Calculated properties

1. Sc3Zn4Si4 [Immm], ε_[010] = -3.6%, uniaxial: PET-OMAD-S (machine-learned potential) atomic volume 15.7 Å³ per atom